{"formula": "BaAu2ZnIn", "sg": "I-4m2", "case": "(100) surface, 9.0 Å film", "xc": "PET-OMat-S (machine-learned potential)", "surface energy γ [J/m2]": 0.55}
{"formula": "Sn₂Pb₂S₃Se(110) surface", "sg": "P4mm", "case": "5.9 Å thick", "xc": "HSE", "computed smallest direct gap [eV]": 2.094}
{"formula": "Al₂S₃ (dialuminum trisulfide)", "sg": "C2/m", "case": "(100) face, 14.9 Å thick", "xc": "TM", "E_vac − E_VBM [eV]": 6.24}
{"formula": "GaMn₂Ge(100) surface", "sg": "I4mm", "case": "8.1 Å thick", "xc": "GGA-PBEsol", "remark": "doubtful", "average nearest-neighbour interatomic distance [angstrom]": 2.395, "film thickness measured between the outermost atomic centers [angstrom]": 7.160, "shortest interatomic contact [angstrom]": 2.299}
{"formula": "CdO (cadmium monoxide)", "sg": "Fm3̄m", "xc": "r²SCAN+rVV10", "D(E) averaged from about 0.4 eV below to about 0.4 eV above EF [states/eV per atom]": 0.181}
{"formula": "AuZr₄Ge", "sg": "P4/mcc", "case": "substitutional Al on the Ge site, 1 of 4 replaced", "xc": "GGA-PBEsol", "D(E) averaged from about 0.4 eV below to about 0.4 eV above EF [states/eV per atom]": 1.017}
{"formula": "calcium carbonate-IIIb", "case": "neutral vacant O site (site 4 of 6), 40-site supercell, all Δμ = 0 relative to the elemental phases", "xc": "r²SCAN", "formation enthalpy [eV]": 4.93}
{"formula": "Ni₄YMg", "sg": "F4̄3m", "case": "neutral antisite Ni on the Y sublattice, supercell of 24 atoms", "xc": "r²SCAN", "mean outward NN displacement Δr around the defect [angstrom]": -0.104, "largest displacement magnitude among host-lattice atoms [angstrom]": 0.270}
{"formula": "ZrSr₆O₈", "sg": "Fm3̄m", "xc": "MS2", "remark": "doubtful: it includes the strain energy of another functional's geometry", "E_f [eV/atom]": -2.96}
{"formula": "TiCu3Te3Se", "sg": "R3m", "xc": "r²SCAN+SOC", "D(E) averaged from about 0.4 eV below to about 0.4 eV above EF [states/eV per atom]": 0.609}
{"formula": "Pd₂Ta", "sg": "Immm", "case": "substitutional Sb on the Ta site, 1 of 9 replaced", "xc": "r²SCAN", "lattice constant a [angstrom]": 2.946, "unit-cell edge length b [angstrom]": 3.775, "lattice constant c [angstrom]": 8.472, "average distance from the dopant site to its 12 nearest neighbors [angstrom]": 2.843, "relative change in volume per atom [%]": 1.093}
{"formula": "HgCdBeTe₃(010) surface", "sg": "Cm", "case": "10.9 Å thick", "xc": "r²SCAN", "surface energy γ [J/m2]": 0.21}
{"formula": "TaW8", "sg": "I4/mmm", "case": "neutral Ta-on-W antisite (next to 8 W), 27-atom cell", "xc": "HSE", "remark": "doubtful", "D(E) averaged from about 0.4 eV below to about 0.4 eV above EF [states/eV per atom]": 0.319}
{"formula": "PbAl₂La₂Ge₃", "sg": "P3m1", "xc": "OFR2", "D(E) averaged from about 0.4 eV below to about 0.4 eV above EF [states/eV per atom]": 0.509}
{"formula": "RhIr₂(0001) surface", "sg": "P3̄m1", "case": "6.6 Å thick", "xc": "GGA-PBEsol", "D(E) averaged from about 0.2 eV below to about 0.2 eV above EF [states/eV per atom]": 1.454}
{"formula": "RhFe₂Zr₃", "sg": "P4/mmm", "case": "neutral vacant Rh site, supercell of 24 atoms", "xc": "r²SCAN+rVV10", "D(E) averaged from about 0.4 eV below to about 0.4 eV above EF [states/eV per atom]": 0.736, "DOS spin polarization near EF [%]": -5.33, "total spin moment per cell [Bohr magnetons]": 5.06, "maximum local spin moment [Bohr magnetons]": 1.701}
{"formula": "FeN₄ (iron tetranitride)", "sg": "P1̄", "case": "(110) face, 3.6 Å thick", "xc": "r²SCAN", "average nearest-neighbour interatomic distance [angstrom]": 1.295, "film thickness measured between the outermost atomic centers [angstrom]": 5.403, "shortest interatomic contact [angstrom]": 1.152}
{"formula": "NbS (niobium(II) sulfide)", "sg": "P3m1", "case": "substitutional Gd on the Nb site, 1 of 18 replaced", "xc": "GGA-PBEsol", "lattice constant a [angstrom]": 3.286, "lattice constant c [angstrom]": 3.304, "average distance from the dopant site to its 6 nearest neighbors [angstrom]": 2.592, "relative change in volume per atom [%]": 1.864}
{"formula": "HgCd₃Mg₂Te₆", "sg": "P4̄m2", "case": "neutral native Mg interstitial, 24-site supercell, all Δμ = 0 relative to the elemental phases", "xc": "r²SCAN", "remark": "doubtful", "formation enthalpy [eV]": -0.40}
{"formula": "Co₃Pt", "sg": "Fmmm", "xc": "GGA-PBEsol", "D(E) averaged from about 0.4 eV below to about 0.4 eV above EF [states/eV per atom]": 1.145, "DOS spin polarization near EF [%]": -54.76, "Voigt–Reuss–Hill shear modulus [GPa]": 108.6, "E_VRH [GPa]": 283.7, "maximum local spin moment [Bohr magnetons]": 1.729, "νH": 0.306}
{"formula": "Ni₂Sc₃Mg₂", "case": "(110) slab, film thickness ~11 Å, plane indexed on the ordered lattice, Li replacing the outermost Mg atoms", "xc": "r²SCAN", "remark": "doubtful", "WF [eV]": 3.34}
{"formula": "VNb₂In₄PO₁₆", "sg": "Imm2", "xc": "GGA-PBEsol", "electron band mass [m_e]": 0.91}
{"formula": "HgCdSSe", "sg": "Pm", "xc": "HISS+SOC", "computed max. energy gap near EF [eV]": 1.163, "computed E_LUMO − E_HOMO [eV]": 1.163}
{"formula": "LaLuO₂(112̄0) surface", "sg": "R3̄m", "case": "6.7 Å thick", "xc": "SevenNet-l3i5 (machine-learned potential)", "surface energy γ [J/m2]": 0.93}